First-principles data

Calculations on Al at the Σ11 (332)[1-10] symmetric tilt grain boundary of fcc Cu (on the Cu site under the strongest compression, 1 solute/1.20 nm²) with r2SCAN (remark: this method missed its lab check) yield a segregation energy from a substitutional site in bulk Cu (negative if bound) of 0.04 eV.